DFT results

| Formula | Symmetry | Case | Method | Remark | Result | measured |
|---|---|---|---|---|---|---|
| GaTeSiAs | - | sheet, two layers, turned 180°, Te over Si | PBEsol+D3(BJ) | doubtful | ionization energy 5.1 eV | - |
| SnS2 | I-42d | - | PBEsol | - | calculated band gap 1.7 eV | SnS2 (hexagonal, P-3m1): band gap = 2.3 eV |
| chalcopyrite silver gallium disulfide | - | - | WC | doubtful: it includes the strain energy of another functional's geometry | formation energy -0.5 eV/atom | formation enthalpy = -302.8 kJ/mol, or -0.7846 eV/atom (298 K, EMF) |
| Rb₆TeSe₅ | #157 | - | PET-OMat-S+D3(BJ) (machine-learned potential) | - | volume 40 Å³/atom | - |
| Nb₂PN | #194 | - | PBEsol | - | formation energy -1.1 eV/atom | - |
| CdHgTe₂ | #123 | (1,1) superlattice | MS2 | - | density of states within about 0.4 eV of the Fermi level 0.441 states/eV per atom | - |
| Sc₂Cu₄Al₃Ga₃ | #191 | (1,1) superlattice | PET-OMAD-S (machine-learned potential) | - | bulk modulus 100 GPa | - |
| MnFe₃ | #123 | - | PBEsol | - | density of states within about 0.4 eV of the Fermi level 1.078 states/eV per atom; spin polarisation near the Fermi level 39.68 %; largest spin moment on one atom 2.310 μB | - |
| K₂Na₂PoTe | #129 | (2,2) superlattice | HSE06 | - | density 3.504 g/cm³; mean distance to the nearest neighbour 3.309 Å; lattice constant a 5.099 Å; lattice constant c 16.79 Å; mean distance from Po to its 9 nearest neighbours 3.497 Å; mean distance from Te to its 9 nearest neighbours 3.455 Å | - |
| Hf₄Mo | #12 | - | PBEsol | - | calculated band gap 0.0 eV | - |
| BaBiN3 | Pm-3m | - | r²SCAN+SOC | - | calculated band gap 0.0 eV | - |
| Cr3Fe3N2 | P321 | 1 + 1 superlattice | MACE-MPA-0 (machine-learned potential) | - | shear modulus (Hill average) 106.4 GPa; Young's modulus (Hill average) 272.4 GPa; highest zone-centre vibration of the computed cell 531.2 cm⁻¹; Poisson's ratio (Hill average) 0.281; longitudinal speed of sound in a polycrystal 6.774 km/s; transverse speed of sound in a polycrystal 3.742 km/s | - |
| HfVSe₂S₂ | #164 | (2,2) superlattice | PBEsol | doubtful: it includes the strain energy of another functional's geometry | formation energy -1.0 eV/atom | - |
| NpAlGa | #191 | (2,2) superlattice | PBEsol | - | density 10.27 g/cm³; mean distance to the nearest neighbour 2.729 Å; lattice constant a 4.739 Å; lattice constant c 11.10 Å; mean distance from Ga to its 11 nearest neighbours 2.906 Å; mean distance from Al to its 11 nearest neighbours 2.942 Å | - |
| rocksalt burnt lime | - | - | MACE-MPA-0+D3(BJ) (machine-learned potential) | - | shear modulus (Hill average) 79.33 GPa; Young's modulus (Hill average) 192.8 GPa; elastic constant C11 224.4 GPa; elastic constant C12 57.16 GPa; elastic constant C44 76.61 GPa; Poisson's ratio (Hill average) 0.215 | shear modulus = 81.2 GPa (lime, 298 K), Young's modulus = 181 GPa (polycrystal, 273 K), C11 = 223 GPa (NaCl type, single crystal, 298 K), C12 = 62.4 GPa (B1, single crystal, 295 K), C44 = 83 GPa, Poisson's ratio = 0.21 (polycrystal, 298 K) |
| PtSiGe | P4/nmm | 1 + 1 superlattice | HSE06 | doubtful: it includes the strain energy of another functional's geometry | formation energy -0.4 eV/atom | - |